Calculated properties

As2CdS6Zn (C2, monoclinic) by rev-vdW-DF2 → electron effective mass 0.22 electron masses
BRbS3 (P21/c, monoclinic) by r2SCAN meta-GGA → electron effective mass 1.56 electron masses
Hf2S6Sn (C2/m, monoclinic) by PBE+D3(BJ) (remark: doubtful) → electron effective mass 0.62 electron masses
Ca2O5STi2 (Amm2, orthorhombic) by DFT (PBE) (remark: doubtful) → electron effective mass 0.93 electron masses
HfO4Si (Cmmm, orthorhombic) by SCAN → electron effective mass 0.54 electron masses
Ba2O9SnSrZr2 (Cmmm, orthorhombic) by r2SCAN meta-GGA → electron effective mass 0.92 electron masses
CdMgAl2Ga2O8 (Imm2) by DFT-LDA → electron effective mass 0.30 electron masses
Bi2Te3 (R-3m, rhombohedral) by vdW-DF-cx (remark: doubtful: the gap is so narrow that the bands may be inverted) → electron effective mass 0.09 electron masses; vs lab value: electron mass = 0.58 m_e (tetradymite, density-of-states)
CaLi4Nb4O14Sr (Amm2, orthorhombic) by r²SCAN+rVV10 → electron effective mass 0.56 electron masses
Sc2TiSiO7 (Cm) by DFT (PBEsol) (remark: doubtful) → electron effective mass 3.42 electron masses
Cd2HF3 (Pn-3m) by PBE+D3 → electron effective mass 0.86 electron masses
NiTiCl6 (R3) by PBE+D3(BJ) (remark: doubtful) → electron effective mass 6.44 electron masses
Hg3MgTe5Zn (Imm2, orthorhombic) by optB88-vdW (remark: doubtful: the gap is so narrow that the bands may be inverted) → electron effective mass 0.03 electron masses
Br6CaCsRbZn (F-43m, cubic) by PBE+D3 → electron effective mass 0.31 electron masses
Mn2O8SSe (Amm2, orthorhombic) by LDA+U → electron effective mass 0.52 electron masses
S3Se4Sn4Te (P3m1, trigonal) by r²SCAN+D3(BJ) → electron effective mass 0.39 electron masses